Sn2WMoS8 (space group P-6m2) / HSE06 hybrid DFT (remark: doubtful: it includes the strain energy of another functional's geometry) / formation energy from the elements -0.39 eV atom⁻¹
Ga2CoIr (space group #123), (1 1 0)-oriented surface, t_film = 6.3 Å / r2SCAN+rVV10 / mean density of states in a window of roughly ±0.2 eV centred on E_F 0.351 states/eV per atom / spin polarisation in the vicinity of the Fermi level 10.58 % / max. atomic spin moment m_s 1.690 Bohr magnetons
Al3PtRu2, (101) surface slab, ~11 Å slab cut parallel to {310} of the cubic parent structure, with Si occupying the outermost Al sites / DFT (PBEsol) / average nearest-neighbour interatomic distance 2.485 Å / thickness between the outermost atoms 10.16 Å / shortest interatomic distance between a substituted site and the remainder of the film 2.356 Å
AlInMg3N4 (space group #9) / r2SCAN meta-GGA / unit-cell parameter a 11.03 Å / cell length b 6.919 Å / c-axis length 5.839 Å
GaPdRuZr (space group #119), (1 0 0)-oriented surface, t_film = 8.4 Å / HSEsol (remark: doubtful: it includes the strain energy of another functional's geometry) / surface energy per unit area 2.21 J/m^2
ordered W0.5Mo0.5S1.5Te0.5 (space group #6), two-dimensional (2D) nanosheet, layer number N = 1 / rev-vdW-DF2 (remark: doubtful) / electron affinity χ 3.74 eV
AlIrCeH2 (space group #194), neutral cerium-on-aluminum antisite defect, supercell size: 30 atoms / DFT (PBEsol) / mean outward relaxation of the nearest neighbours around the defect 0.004 Å / largest displacement of a host atom 0.182 Å
V3Co7 (space group C2/m), (100) surface, 6.2 Å film / r2SCAN+rVV10 (remark: doubtful) / surface energy per unit area 2.66 J/m^2
Sc2SSe2 (space group #71), arsenic-for-selenium substitution, with 6.25% arsenic / r2SCAN meta-GGA (remark: doubtful: the cells may be in different spin or electronic states, so their differences needn't come from the stated change) / mean dopant–neighbour distance over the 4 closest atoms 2.698 Å
ZnTi3CN (space group #164), neutral zinc-on-titanium antisite defect (next to 3 N), 48-atom host supercell, chemical potentials taken from the elemental phases / MS-PBEl (remark: doubtful: it includes the strain energy of another functional's geometry) / E_f 2.25 eV
PdRhAs (space group #129), (1 0 0)-oriented surface, t_film = 3.9 Å / r2SCAN+D3(BJ)-ATM / surface energy per unit area 1.50 J/m^2
ordered Hf0.8Zr0.2C (space group #139), (1 1 0)-oriented surface, t_film = 9.2 Å / DFT (PBEsol) / vacuum work function 4.12 eV
CuSiAsS (space group R3m) / PET-OMAD-S (machine-learned potential) / volume 18.7 Å³ per atom
MgYHgTl (space group F-43m), (110) surface, 15.3 Å film / DFT-LDA (remark: doubtful: it includes the strain energy of another functional's geometry) / surface energy per unit area 0.88 J/m^2
magnesium tetraboride (MgB4) (space group #62), tantalum-for-magnesium substitution, site fraction 1/8 / HSE06 hybrid DFT (remark: doubtful: the moment doesn't fit the electron count, so bands are partly filled on this k-mesh) / computed HOMO-LUMO gap 0.000 eV / M_tot per cell 0.750 Bohr magnetons / max. atomic spin moment m_s 0.347 Bohr magnetons
AlCoHf (space group #157), neutral hafnium-on-aluminum antisite defect, supercell size: 27 atoms / HSE03 / mean density of states in a window of roughly ±0.4 eV centred on E_F 0.519 states/eV per atom
Zn9Cu3Mg (space group #2), neutral magnesium-on-copper antisite defect (next to 2 Cu and 8 Zn), supercell size: 26 atoms / HSEsol / mean density of states in a window of roughly ±0.4 eV centred on E_F 0.263 states/eV per atom
Al2ZnY3 (space group #123), neutral zinc vacancy, 24-atom host supercell, chemical potentials taken from the elemental phases / MACE-MPA-0 (machine-learned potential) / E_f 1.33 eV
YLaGeSe (space group #160) / WC (remark: doubtful: it includes the strain energy of another functional's geometry) / formation energy from the elements -1.44 eV atom⁻¹
plumbous oxide (PbO) (space group #186), two-dimensional (2D) nanosheet, number of layers: 4 / r2SCAN+rVV10 / computed band gap 1.85 eV; vs experiment: bulk PbO (phase not stated): band gap 2.0 eV
BiAl2Pd9 (space group #123), copper-for-palladium substitution (site 1 of 4), site fraction 1/36 / r2SCAN meta-GGA / mean density of states in a window of roughly ±0.4 eV centred on E_F 0.521 states/eV per atom
SrO3 (space group Aea2) / HSE06 hybrid DFT / volume 14.4 Å³ per atom
Al5Co (space group #156) / PBEsol+DMFT / max. long-lived d moment (PM state) 0.353 Bohr magnetons / max. d-shell μ_inst 1.373 Bohr magnetons
CdIn4P4Se (space group R3m), (11-20) surface, 8.4 Å film / r2SCAN meta-GGA / VBM depth below vacuum 5.52 eV